Relaxed structures from a DFT study of these cases:
- a 2-atom Re cluster on bare WC(0001), ending in W
- a single Re adatom on bare WC(0001), ending in W
- a 3-atom Re cluster on bare WC(0001), ending in W
- a 4-atom Re cluster on bare WC(0001), ending in W
- a 5-atom Re cluster on bare WC(0001), ending in W
- a 6-atom Re cluster on bare WC(0001), ending in W

They can include metastable forms and reference structures, such as a clean host or a free molecule. Learned potentials proposed many of the starting structures, and made any amorphous part.

A slab (C36ReW48), relaxed in r2SCAN+rVV10 with the first 36 atoms held:
85
Lattice="10.0706 0 0 -5.0353 8.7213 0 0 0 27" pbc="T T F"
W 0 0 2
W 5.035 0 2
W 2.518 1.454 2
W 7.553 1.454 2
W 0 2.907 2
W 5.035 2.907 2
W -2.518 4.361 2
W 2.518 4.361 2
W 0 5.814 2
W 5.035 5.814 2
W -2.518 7.268 2
W 2.518 7.268 2
C 1.678 0 3.416
C 6.714 0 3.416
C -0.839 1.454 3.416
C 4.196 1.454 3.416
C 1.678 2.907 3.416
C 6.714 2.907 3.416
C -0.839 4.361 3.416
C 4.196 4.361 3.416
C -3.357 5.814 3.416
C 1.678 5.814 3.416
C -0.839 7.268 3.416
C 4.196 7.268 3.416
W 0 0 4.833
W 5.035 0 4.833
W 2.518 1.454 4.833
W 7.553 1.454 4.833
W 0 2.907 4.833
W 5.035 2.907 4.833
W -2.518 4.361 4.833
W 2.518 4.361 4.833
W 0 5.814 4.833
W 5.035 5.814 4.833
W -2.518 7.268 4.833
W 2.518 7.268 4.833
C 1.679 0.001 6.251
C -0.839 1.454 6.253
C 4.196 1.454 6.252
C 1.679 2.908 6.251
C 6.714 2.907 6.251
C -0.841 4.361 6.251
C 4.196 4.361 6.256
C -3.357 5.814 6.251
C 1.678 5.814 6.251
C -0.839 7.268 6.253
C 4.196 7.268 6.251
C 1.679 8.72 6.251
W -0.001 0 7.667
W 5.035 0 7.667
W 2.517 1.454 7.671
W 7.553 1.454 7.667
W 0 2.907 7.667
W 5.036 2.906 7.668
W -2.518 4.361 7.671
W 2.516 4.361 7.668
W 0 5.815 7.667
W 5.036 5.815 7.668
W -2.517 7.267 7.667
W 2.517 7.268 7.671
C 1.684 0.01 9.109
C 4.192 1.442 9.093
C -0.839 1.453 9.096
C 1.671 2.898 9.093
C 6.726 2.906 9.093
C -0.85 4.361 9.109
C 4.196 4.361 9.113
C -3.345 5.816 9.093
C 1.671 5.824 9.093
C -0.84 7.268 9.096
C 4.191 7.279 9.093
C 1.684 8.712 9.109
W 0.004 0.01 10.452
W 7.559 1.445 10.452
W 2.518 1.455 10.466
W -0.011 2.906 10.452
W 5.044 2.893 10.509
W -2.519 4.361 10.467
W 2.501 4.361 10.509
W -0.011 5.816 10.452
W 5.043 5.828 10.508
W -2.512 7.276 10.452
W 2.518 7.267 10.467
W 0.004 8.712 10.452
Re 4.196 4.362 12.306

A slab (C36ReW48), relaxed in RPBE with the first 36 atoms held:
85
Lattice="10.0706 0 0 -5.0353 8.7213 0 0 0 27" pbc="T T F"
W 0 0 2
W 5.035 0 2
W 2.518 1.454 2
W 7.553 1.454 2
W 0 2.907 2
W 5.035 2.907 2
W -2.518 4.361 2
W 2.518 4.361 2
W 0 5.814 2
W 5.035 5.814 2
W -2.518 7.268 2
W 2.518 7.268 2
C 1.678 0 3.416
C 6.714 0 3.416
C -0.839 1.454 3.416
C 4.196 1.454 3.416
C 1.678 2.907 3.416
C 6.714 2.907 3.416
C -0.839 4.361 3.416
C 4.196 4.361 3.416
C -3.357 5.814 3.416
C 1.678 5.814 3.416
C -0.839 7.268 3.416
C 4.196 7.268 3.416
W 0 0 4.833
W 5.035 0 4.833
W 2.518 1.454 4.833
W 7.553 1.454 4.833
W 0 2.907 4.833
W 5.035 2.907 4.833
W -2.518 4.361 4.833
W 2.518 4.361 4.833
W 0 5.814 4.833
W 5.035 5.814 4.833
W -2.518 7.268 4.833
W 2.518 7.268 4.833
C 1.679 0.001 6.27
C -0.839 1.454 6.271
C 4.196 1.454 6.27
C 1.678 2.908 6.27
C 6.713 2.907 6.27
C -0.841 4.361 6.27
C 4.196 4.361 6.275
C -3.357 5.815 6.27
C 1.678 5.814 6.27
C -0.839 7.268 6.271
C 4.196 7.268 6.27
C 1.679 8.72 6.27
W -0.001 0 7.701
W 5.035 0 7.701
W 2.518 1.454 7.705
W 7.553 1.454 7.701
W 0 2.907 7.701
W 5.036 2.906 7.704
W -2.518 4.361 7.705
W 2.516 4.361 7.704
W 0 5.815 7.701
W 5.036 5.816 7.704
W -2.518 7.267 7.701
W 2.518 7.268 7.705
C 4.193 1.445 9.146
C -0.839 1.454 9.148
C 1.672 2.9 9.146
C 6.723 2.905 9.146
C -3.348 5.816 9.146
C 1.672 5.821 9.146
C -0.839 7.268 9.148
C 4.193 7.277 9.146
C 1.685 0.011 9.161
C -0.852 4.361 9.161
C 4.196 4.361 9.17
C 1.685 8.711 9.161
W 0.004 0.009 10.518
W 7.558 1.446 10.518
W 2.518 1.454 10.532
W -0.01 2.906 10.518
W -2.518 4.361 10.532
W -0.01 5.815 10.518
W -2.512 7.276 10.518
W 2.518 7.268 10.532
W 0.004 8.713 10.518
W 5.043 2.893 10.581
W 2.502 4.361 10.581
W 5.043 5.828 10.581
Re 4.196 4.361 12.413

A slab (C36ReW48), relaxed in PBEsol with the first 36 atoms held:
85
Lattice="10.0706 0 0 -5.0353 8.7213 0 0 0 27" pbc="T T F"
W 0 0 2
W 5.035 0 2
W 2.518 1.454 2
W 7.553 1.454 2
W 0 2.907 2
W 5.035 2.907 2
W -2.518 4.361 2
W 2.518 4.361 2
W 0 5.814 2
W 5.035 5.814 2
W -2.518 7.268 2
W 2.518 7.268 2
C 1.678 0 3.416
C 6.714 0 3.416
C -0.839 1.454 3.416
C 4.196 1.454 3.416
C 1.678 2.907 3.416
C 6.714 2.907 3.416
C -0.839 4.361 3.416
C 4.196 4.361 3.416
C -3.357 5.814 3.416
C 1.678 5.814 3.416
C -0.839 7.268 3.416
C 4.196 7.268 3.416
W 0 0 4.833
W 5.035 0 4.833
W 2.518 1.454 4.833
W 7.553 1.454 4.833
W 0 2.907 4.833
W 5.035 2.907 4.833
W -2.518 4.361 4.833
W 2.518 4.361 4.833
W 0 5.814 4.833
W 5.035 5.814 4.833
W -2.518 7.268 4.833
W 2.518 7.268 4.833
C 1.679 0.001 6.246
C 6.714 -0.001 6.246
C -0.839 1.454 6.247
C 4.196 1.454 6.246
C 1.678 2.907 6.246
C 6.714 2.907 6.246
C -0.84 4.361 6.246
C -3.357 5.814 6.246
C 1.678 5.814 6.246
C -0.839 7.268 6.247
C 4.196 7.268 6.246
C 4.196 4.361 6.251
W -0.001 0 7.659
W 5.035 0 7.659
W 2.518 1.454 7.662
W 7.553 1.454 7.659
W 0 2.907 7.659
W 5.036 2.906 7.659
W -2.518 4.361 7.662
W 2.516 4.361 7.659
W 0 5.815 7.659
W 5.036 5.816 7.659
W -2.517 7.267 7.659
W 2.518 7.268 7.662
C 1.685 0.011 9.097
C 4.192 1.443 9.082
C -0.839 1.454 9.084
C 1.671 2.898 9.081
C 6.725 2.905 9.082
C -0.852 4.361 9.097
C 4.196 4.361 9.098
C -3.345 5.816 9.081
C 1.671 5.823 9.081
C -0.839 7.268 9.084
C 4.192 7.279 9.081
C 1.685 8.71 9.097
W 0.004 0.01 10.432
W 7.559 1.445 10.432
W 2.519 1.456 10.448
W -0.011 2.906 10.432
W 7.551 4.361 10.448
W -0.011 5.815 10.432
W -2.511 7.277 10.432
W 2.519 7.266 10.448
W 0.004 8.712 10.432
W 5.042 2.895 10.487
W 2.504 4.361 10.487
W 5.042 5.827 10.487
Re 4.196 4.361 12.282

A slab (C36Re2W48, net moment 1 μB), relaxed in r2SCAN+rVV10 with the first 36 atoms held:
86
Lattice="10.0706 0 0 -5.0353 8.7213 0 0 0 27" pbc="T T F"
W 0 0 2
W 5.035 0 2
W 2.518 1.454 2
W 7.553 1.454 2
W 0 2.907 2
W 5.035 2.907 2
W -2.518 4.361 2
W 2.518 4.361 2
W 0 5.814 2
W 5.035 5.814 2
W -2.518 7.268 2
W 2.518 7.268 2
C 1.678 0 3.416
C 6.714 0 3.416
C -0.839 1.454 3.416
C 4.196 1.454 3.416
C 1.678 2.907 3.416
C 6.714 2.907 3.416
C -0.839 4.361 3.416
C 4.196 4.361 3.416
C -3.357 5.814 3.416
C 1.678 5.814 3.416
C -0.839 7.268 3.416
C 4.196 7.268 3.416
W 0 0 4.833
W 5.035 0 4.833
W 2.518 1.454 4.833
W 7.553 1.454 4.833
W 0 2.907 4.833
W 5.035 2.907 4.833
W -2.518 4.361 4.833
W 2.518 4.361 4.833
W 0 5.814 4.833
W 5.035 5.814 4.833
W -2.518 7.268 4.833
W 2.518 7.268 4.833
C 4.196 4.362 6.249
C 1.68 8.719 6.25
C 1.679 0 6.252
C -0.839 1.453 6.251
C 4.196 1.451 6.253
C 1.678 2.907 6.251
C 6.716 2.906 6.253
C -0.84 4.36 6.252
C -3.357 5.815 6.252
C 1.677 5.814 6.252
C -0.839 7.267 6.251
C 4.196 7.269 6.252
W 0.002 0.003 7.667
W 2.517 1.453 7.668
W 7.556 1.452 7.67
W 0.003 2.909 7.671
W 5.034 2.909 7.664
W -2.517 4.361 7.668
W 2.516 4.364 7.668
W -0.004 5.814 7.667
W 5.034 5.818 7.668
W -2.52 7.266 7.671
W 2.517 7.27 7.664
W 0 8.718 7.67
C -0.834 1.462 9.097
C 4.189 1.459 9.097
C 1.666 2.921 9.101
C 6.713 2.916 9.097
C -0.835 4.359 9.092
C 4.182 4.386 9.079
C -3.362 5.832 9.101
C 1.675 5.812 9.102
C -0.849 7.269 9.097
C 4.2 7.269 9.102
C -3.357 8.716 9.092
C 1.684 8.713 9.074
W 0 5.801 10.447
W -5.025 8.713 10.447
W 7.563 1.435 10.516
W 2.518 1.473 10.502
W -0.009 2.904 10.467
W 5.016 2.94 10.488
W 2.504 4.368 10.459
W 7.536 4.37 10.502
W 5.037 5.829 10.459
W -2.509 7.274 10.467
W 2.527 7.25 10.451
W 0.011 8.704 10.516
Re 4.25 1.417 12.336
Re 6.719 2.841 12.336

A slab (C36Re2W48), relaxed in RPBE with the first 36 atoms held:
86
Lattice="10.0706 0 0 -5.0353 8.7213 0 0 0 27" pbc="T T F"
W 0 0 2
W 5.035 0 2
W 2.518 1.454 2
W 7.553 1.454 2
W 0 2.907 2
W 5.035 2.907 2
W -2.518 4.361 2
W 2.518 4.361 2
W 0 5.814 2
W 5.035 5.814 2
W -2.518 7.268 2
W 2.518 7.268 2
C 1.678 0 3.416
C 6.714 0 3.416
C -0.839 1.454 3.416
C 4.196 1.454 3.416
C 1.678 2.907 3.416
C 6.714 2.907 3.416
C -0.839 4.361 3.416
C 4.196 4.361 3.416
C -3.357 5.814 3.416
C 1.678 5.814 3.416
C -0.839 7.268 3.416
C 4.196 7.268 3.416
W 0 0 4.833
W 5.035 0 4.833
W 2.518 1.454 4.833
W 7.553 1.454 4.833
W 0 2.907 4.833
W 5.035 2.907 4.833
W -2.518 4.361 4.833
W 2.518 4.361 4.833
W 0 5.814 4.833
W 5.035 5.814 4.833
W -2.518 7.268 4.833
W 2.518 7.268 4.833
C 1.679 0 6.27
C -0.839 1.453 6.27
C 4.197 1.452 6.272
C 1.678 2.907 6.27
C 6.715 2.906 6.272
C -0.84 4.36 6.27
C 4.196 4.361 6.268
C -3.357 5.815 6.27
C 1.678 5.814 6.27
C -0.838 7.267 6.27
C 4.197 7.269 6.271
C 1.68 8.719 6.268
W 0.001 0.003 7.701
W 2.518 1.453 7.704
W 7.556 1.452 7.705
W 0.002 2.908 7.705
W 5.034 2.909 7.702
W -2.517 4.36 7.704
W 2.516 4.363 7.703
W -0.003 5.814 7.701
W 5.034 5.817 7.703
W -2.52 7.267 7.705
W 2.517 7.269 7.699
W 0 8.718 7.705
C -0.837 1.462 9.149
C -0.837 4.36 9.143
C 4.184 4.382 9.134
C -0.847 7.27 9.149
C -3.357 8.719 9.143
C 1.684 8.712 9.125
C 4.188 1.457 9.154
C 1.665 2.918 9.153
C 6.715 2.916 9.154
C -3.36 5.832 9.153
C 1.675 5.811 9.153
C 4.201 7.269 9.153
W -0.011 2.904 10.532
W 2.504 4.368 10.525
W 0.001 5.802 10.512
W 5.036 5.83 10.525
W -2.51 7.275 10.532
W 2.528 7.25 10.518
W -5.025 8.715 10.512
W 7.56 1.437 10.589
W 2.513 1.471 10.575
W 5.019 2.935 10.564
W 7.54 4.373 10.575
W 0.011 8.707 10.589
Re 4.238 1.409 12.437
Re 6.732 2.848 12.437

A slab (C36Re2W48), relaxed in PBEsol with the first 36 atoms held:
86
Lattice="10.0706 0 0 -5.0353 8.7213 0 0 0 27" pbc="T T F"
W 0 0 2
W 5.035 0 2
W 2.518 1.454 2
W 7.553 1.454 2
W 0 2.907 2
W 5.035 2.907 2
W -2.518 4.361 2
W 2.518 4.361 2
W 0 5.814 2
W 5.035 5.814 2
W -2.518 7.268 2
W 2.518 7.268 2
C 1.678 0 3.416
C 6.714 0 3.416
C -0.839 1.454 3.416
C 4.196 1.454 3.416
C 1.678 2.907 3.416
C 6.714 2.907 3.416
C -0.839 4.361 3.416
C 4.196 4.361 3.416
C -3.357 5.814 3.416
C 1.678 5.814 3.416
C -0.839 7.268 3.416
C 4.196 7.268 3.416
W 0 0 4.833
W 5.035 0 4.833
W 2.518 1.454 4.833
W 7.553 1.454 4.833
W 0 2.907 4.833
W 5.035 2.907 4.833
W -2.518 4.361 4.833
W 2.518 4.361 4.833
W 0 5.814 4.833
W 5.035 5.814 4.833
W -2.518 7.268 4.833
W 2.518 7.268 4.833
C 1.679 0 6.246
C -0.839 1.453 6.246
C 4.196 1.451 6.247
C 1.678 2.907 6.246
C 6.715 2.906 6.247
C -0.84 4.36 6.246
C 4.195 4.362 6.244
C -3.357 5.815 6.246
C 1.677 5.814 6.246
C -0.839 7.267 6.246
C 4.197 7.269 6.246
C 1.68 8.719 6.244
W 0.002 0.003 7.659
W 2.517 1.453 7.66
W 7.556 1.452 7.66
W 0.002 2.908 7.663
W 5.034 2.91 7.654
W -2.517 4.361 7.66
W 2.515 4.364 7.66
W -0.004 5.814 7.659
W 5.034 5.818 7.66
W -2.52 7.266 7.663
W 2.517 7.269 7.657
W 0 8.718 7.66
C -0.835 1.462 9.086
C 4.188 1.457 9.082
C 1.665 2.919 9.09
C 6.715 2.916 9.082
C -0.836 4.359 9.08
C 4.182 4.386 9.067
C -3.36 5.832 9.09
C 1.675 5.81 9.089
C -0.849 7.269 9.086
C 4.201 7.269 9.089
C -3.356 8.718 9.08
C 1.685 8.71 9.06
W -0.011 2.904 10.448
W 2.504 4.368 10.441
W 0.001 5.801 10.428
W 5.036 5.83 10.441
W 2.529 7.249 10.432
W -2.509 7.276 10.448
W -5.024 8.714 10.428
W 7.558 1.435 10.496
W 2.518 1.47 10.487
W 5.018 2.938 10.466
W 7.538 4.369 10.487
W 0.013 8.708 10.496
Re 4.253 1.421 12.308
Re 6.714 2.842 12.308

A slab (C36Re3W48, net moment 2.6 μB), relaxed in r2SCAN+rVV10 with the first 36 atoms held:
87
Lattice="10.0706 0 0 -5.0353 8.7213 0 0 0 27" pbc="T T F"
W 0 0 2
W 5.035 0 2
W 2.518 1.454 2
W 7.553 1.454 2
W 0 2.907 2
W 5.035 2.907 2
W -2.518 4.361 2
W 2.518 4.361 2
W 0 5.814 2
W 5.035 5.814 2
W -2.518 7.268 2
W 2.518 7.268 2
C 1.678 0 3.416
C 6.714 0 3.416
C -0.839 1.454 3.416
C 4.196 1.454 3.416
C 1.678 2.907 3.416
C 6.714 2.907 3.416
C -0.839 4.361 3.416
C 4.196 4.361 3.416
C -3.357 5.814 3.416
C 1.678 5.814 3.416
C -0.839 7.268 3.416
C 4.196 7.268 3.416
W 0 0 4.833
W 5.035 0 4.833
W 2.518 1.454 4.833
W 7.553 1.454 4.833
W 0 2.907 4.833
W 5.035 2.907 4.833
W -2.518 4.361 4.833
W 2.518 4.361 4.833
W 0 5.814 4.833
W 5.035 5.814 4.833
W -2.518 7.268 4.833
W 2.518 7.268 4.833
C 1.677 0 6.249
C 6.717 0 6.248
C 4.197 1.455 6.249
C 1.677 2.91 6.248
C 6.712 5.812 6.248
C -0.839 7.266 6.248
C -0.839 1.454 6.251
C 6.714 2.906 6.251
C -0.84 4.361 6.25
C 4.195 4.361 6.251
C 1.679 5.815 6.25
C 4.197 7.267 6.25
W 0.001 0 7.669
W 5.04 0 7.667
W 2.515 1.458 7.667
W 7.558 1.452 7.671
W -0.001 2.912 7.671
W 5.035 2.906 7.669
W 2.514 4.365 7.671
W 7.549 4.357 7.671
W -0.001 5.815 7.669
W 5.034 5.809 7.671
W -2.52 7.264 7.667
W 2.523 7.269 7.671
C 1.664 0 9.077
C 6.735 0 9.086
C -0.838 1.464 9.099
C 4.203 1.466 9.076
C 1.668 2.926 9.086
C 6.722 2.901 9.099
C -0.849 4.357 9.099
C 4.186 4.364 9.099
C 1.687 5.821 9.099
C 6.703 5.796 9.086
C -0.832 7.255 9.077
C 4.197 7.257 9.099
W 5.059 0 10.495
W 10.056 0 10.489
W 2.506 1.474 10.495
W 7.569 1.455 10.461
W -0.01 2.92 10.461
W 5.043 2.92 10.489
W 7.546 4.346 10.461
W 2.511 4.376 10.461
W 0.007 5.802 10.489
W 5.026 5.801 10.461
W -2.529 7.247 10.495
W 2.533 7.266 10.461
Re 1.841 0 12.427
Re 4.113 1.31 12.428
Re -0.921 7.41 12.428

A slab (C36Re3W48, net moment 0.7 μB), relaxed in r2SCAN+rVV10 with the first 36 atoms held:
87
Lattice="10.0706 0 0 -5.0353 8.7213 0 0 0 27" pbc="T T F"
W 0 0 2
W 5.035 0 2
W 2.518 1.454 2
W 7.553 1.454 2
W 0 2.907 2
W 5.035 2.907 2
W -2.518 4.361 2
W 2.518 4.361 2
W 0 5.814 2
W 5.035 5.814 2
W -2.518 7.268 2
W 2.518 7.268 2
C 1.678 0 3.416
C 6.714 0 3.416
C -0.839 1.454 3.416
C 4.196 1.454 3.416
C 1.678 2.907 3.416
C 6.714 2.907 3.416
C -0.839 4.361 3.416
C 4.196 4.361 3.416
C -3.357 5.814 3.416
C 1.678 5.814 3.416
C -0.839 7.268 3.416
C 4.196 7.268 3.416
W 0 0 4.833
W 5.035 0 4.833
W 2.518 1.454 4.833
W 7.553 1.454 4.833
W 0 2.907 4.833
W 5.035 2.907 4.833
W -2.518 4.361 4.833
W 2.518 4.361 4.833
W 0 5.814 4.833
W 5.035 5.814 4.833
W -2.518 7.268 4.833
W 2.518 7.268 4.833
C 1.678 0 6.251
C 6.714 0 6.251
C -0.84 1.454 6.254
C 4.195 1.454 6.252
C 1.676 2.904 6.254
C 6.714 2.909 6.254
C -0.841 4.361 6.257
C 4.201 4.361 6.257
C -3.356 5.812 6.254
C 1.676 5.818 6.254
C -0.84 7.267 6.254
C 4.195 7.267 6.252
W 5.033 0.002 7.663
W 2.514 1.45 7.669
W 7.552 1.455 7.664
W -0.003 2.904 7.671
W 5.04 2.907 7.672
W -2.509 4.361 7.678
W 2.521 4.361 7.654
W -0.003 5.818 7.671
W 5.04 5.814 7.672
W -2.519 7.267 7.665
W 2.514 7.272 7.669
W 5.033 8.719 7.664
C 1.684 0.006 9.104
C 4.184 1.444 9.098
C 9.222 1.436 9.084
C 1.665 2.878 9.093
C 6.724 2.912 9.101
C -0.839 4.361 9.131
C 4.246 4.361 9.088
C -3.347 5.81 9.101
C 1.666 5.844 9.093
C -0.849 7.285 9.084
C 4.184 7.278 9.098
C 1.684 8.716 9.104
W -0.001 0.007 10.448
W 7.557 1.438 10.449
W 2.491 4.361 10.425
W -2.513 7.283 10.449
W -0.001 8.715 10.447
W 2.53 1.427 10.475
W -0.04 2.866 10.502
W 5.057 2.862 10.509
W 7.529 4.361 10.48
W -0.04 5.856 10.502
W 5.058 5.859 10.509
W 2.53 7.295 10.475
Re 1.112 4.36 12.411
Re 3.96 4.361 12.392
Re 2.527 4.359 14.273

A slab (C36Re3W48, net moment 0.5 μB), relaxed in RPBE with the first 36 atoms held:
87
Lattice="10.0706 0 0 -5.0353 8.7213 0 0 0 27" pbc="T T F"
W 0 0 2
W 5.035 0 2
W 2.518 1.454 2
W 7.553 1.454 2
W 0 2.907 2
W 5.035 2.907 2
W -2.518 4.361 2
W 2.518 4.361 2
W 0 5.814 2
W 5.035 5.814 2
W -2.518 7.268 2
W 2.518 7.268 2
C 1.678 0 3.416
C 6.714 0 3.416
C -0.839 1.454 3.416
C 4.196 1.454 3.416
C 1.678 2.907 3.416
C 6.714 2.907 3.416
C -0.839 4.361 3.416
C 4.196 4.361 3.416
C -3.357 5.814 3.416
C 1.678 5.814 3.416
C -0.839 7.268 3.416
C 4.196 7.268 3.416
W 0 0 4.833
W 5.035 0 4.833
W 2.518 1.454 4.833
W 7.553 1.454 4.833
W 0 2.907 4.833
W 5.035 2.907 4.833
W -2.518 4.361 4.833
W 2.518 4.361 4.833
W 0 5.814 4.833
W 5.035 5.814 4.833
W -2.518 7.268 4.833
W 2.518 7.268 4.833
C 1.677 0 6.267
C 6.716 0 6.268
C -0.839 1.454 6.269
C 4.197 1.454 6.267
C 1.677 2.91 6.268
C 6.714 2.907 6.269
C -0.84 4.361 6.269
C 4.196 4.361 6.269
C 1.679 5.815 6.269
C 6.712 5.812 6.268
C -0.839 7.267 6.267
C 4.197 7.268 6.269
W 0.002 0 7.704
W 5.04 0 7.702
W 2.515 1.458 7.702
W 7.557 1.452 7.705
W -0.001 2.912 7.705
W 5.034 2.906 7.705
W 2.514 4.364 7.705
W 7.55 4.358 7.705
W -0.001 5.816 7.704
W 5.034 5.81 7.705
W -2.52 7.264 7.702
W 2.522 7.269 7.705
C 1.665 0 9.128
C 6.731 0 9.14
C 4.203 1.465 9.128
C 1.67 2.922 9.14
C 6.705 5.8 9.14
C -0.833 7.257 9.128
C -0.837 1.463 9.151
C 6.721 2.901 9.151
C -0.848 4.358 9.151
C 4.187 4.364 9.151
C 1.686 5.821 9.151
C 4.198 7.258 9.151
W 7.571 1.449 10.526
W -0.005 2.925 10.526
W 7.54 4.348 10.526
W 2.505 4.374 10.526
W 5.031 5.796 10.526
W 2.535 7.273 10.526
W 5.047 0 10.567
W 10.051 0 10.556
W 2.512 1.464 10.566
W 5.045 2.924 10.556
W 0.01 5.797 10.556
W -2.523 7.258 10.567
Re 1.852 0.001 12.546
Re 4.108 1.302 12.547
Re -0.926 7.418 12.546

A slab (C36Re3W48), relaxed in PBEsol with the first 36 atoms held:
87
Lattice="10.0706 0 0 -5.0353 8.7213 0 0 0 27" pbc="T T F"
W 0 0 2
W 5.035 0 2
W 2.518 1.454 2
W 7.553 1.454 2
W 0 2.907 2
W 5.035 2.907 2
W -2.518 4.361 2
W 2.518 4.361 2
W 0 5.814 2
W 5.035 5.814 2
W -2.518 7.268 2
W 2.518 7.268 2
C 1.678 0 3.416
C 6.714 0 3.416
C -0.839 1.454 3.416
C 4.196 1.454 3.416
C 1.678 2.907 3.416
C 6.714 2.907 3.416
C -0.839 4.361 3.416
C 4.196 4.361 3.416
C -3.357 5.814 3.416
C 1.678 5.814 3.416
C -0.839 7.268 3.416
C 4.196 7.268 3.416
W 0 0 4.833
W 5.035 0 4.833
W 2.518 1.454 4.833
W 7.553 1.454 4.833
W 0 2.907 4.833
W 5.035 2.907 4.833
W -2.518 4.361 4.833
W 2.518 4.361 4.833
W 0 5.814 4.833
W 5.035 5.814 4.833
W -2.518 7.268 4.833
W 2.518 7.268 4.833
C 1.677 0 6.243
C 6.717 0 6.244
C -0.838 1.454 6.245
C 4.197 1.455 6.243
C 1.677 2.911 6.244
C 6.714 2.906 6.245
C -0.84 4.361 6.245
C 4.195 4.36 6.245
C 1.679 5.815 6.245
C 6.712 5.811 6.244
C -0.839 7.266 6.243
C 4.197 7.267 6.245
W 0.002 0 7.661
W 5.041 0 7.656
W 2.515 1.458 7.656
W 7.558 1.452 7.663
W -0.001 2.912 7.663
W 5.035 2.906 7.661
W 2.514 4.364 7.663
W 7.549 4.357 7.663
W -0.001 5.816 7.661
W 5.034 5.809 7.663
W -2.52 7.263 7.656
W 2.523 7.269 7.663
C 1.664 0 9.058
C 6.735 0 9.075
C -0.836 1.465 9.088
C 4.203 1.466 9.058
C 1.667 2.926 9.075
C 6.722 2.899 9.088
C -0.85 4.358 9.088
C 4.185 4.364 9.088
C 1.686 5.822 9.088
C 6.703 5.795 9.075
C -0.832 7.255 9.057
C 4.199 7.257 9.088
W 7.573 1.448 10.442
W -0.005 2.927 10.442
W 7.538 4.346 10.442
W 2.503 4.375 10.442
W 5.03 5.794 10.443
W 2.537 7.274 10.442
W 5.047 0 10.471
W 10.056 0 10.47
W 2.511 1.464 10.471
W 5.042 2.919 10.47
W 0.007 5.802 10.47
W -2.524 7.258 10.472
Re 1.863 0 12.405
Re 4.103 1.292 12.406
Re -0.931 7.428 12.406

A slab (C36Re3W48, net moment 0.3 μB), relaxed in RPBE with the first 36 atoms held:
87
Lattice="10.0706 0 0 -5.0353 8.7213 0 0 0 27" pbc="T T F"
W 0 0 2
W 5.035 0 2
W 2.518 1.454 2
W 7.553 1.454 2
W 0 2.907 2
W 5.035 2.907 2
W -2.518 4.361 2
W 2.518 4.361 2
W 0 5.814 2
W 5.035 5.814 2
W -2.518 7.268 2
W 2.518 7.268 2
C 1.678 0 3.416
C 6.714 0 3.416
C -0.839 1.454 3.416
C 4.196 1.454 3.416
C 1.678 2.907 3.416
C 6.714 2.907 3.416
C -0.839 4.361 3.416
C 4.196 4.361 3.416
C -3.357 5.814 3.416
C 1.678 5.814 3.416
C -0.839 7.268 3.416
C 4.196 7.268 3.416
W 0 0 4.833
W 5.035 0 4.833
W 2.518 1.454 4.833
W 7.553 1.454 4.833
W 0 2.907 4.833
W 5.035 2.907 4.833
W -2.518 4.361 4.833
W 2.518 4.361 4.833
W 0 5.814 4.833
W 5.035 5.814 4.833
W -2.518 7.268 4.833
W 2.518 7.268 4.833
C 1.679 0 6.27
C 6.714 0 6.27
C -0.84 1.454 6.272
C 4.195 1.454 6.27
C 1.677 2.905 6.272
C 6.714 2.909 6.273
C -0.84 4.361 6.274
C 4.2 4.361 6.276
C 1.677 5.816 6.272
C 6.714 5.812 6.273
C -0.84 7.268 6.272
C 4.195 7.267 6.27
W 5.033 0.002 7.699
W 2.514 1.452 7.703
W 7.552 1.455 7.699
W -0.002 2.905 7.705
W 5.039 2.907 7.707
W -2.51 4.361 7.712
W 2.521 4.361 7.696
W -0.002 5.817 7.705
W 5.039 5.814 7.707
W -2.518 7.267 7.699
W 2.514 7.27 7.703
W 5.033 8.719 7.699
C 4.184 1.446 9.149
C 9.223 1.44 9.14
C 1.663 2.884 9.145
C 1.663 5.838 9.145
C -0.847 7.282 9.14
C 4.184 7.276 9.149
C 1.685 0.009 9.155
C 6.723 2.911 9.153
C -0.837 4.361 9.181
C 4.241 4.361 9.152
C -3.348 5.811 9.153
C 1.685 8.713 9.155
W 0 0.006 10.513
W 2.525 1.43 10.539
W 7.558 1.438 10.515
W 2.492 4.361 10.512
W 7.529 4.361 10.542
W -2.513 7.283 10.516
W 2.525 7.291 10.539
W 0 8.716 10.513
W -0.037 2.869 10.565
W 5.061 2.859 10.576
W -0.037 5.853 10.565
W 5.061 5.862 10.576
Re 3.958 4.361 12.518
Re 1.142 4.361 12.572
Re 2.54 4.36 14.387
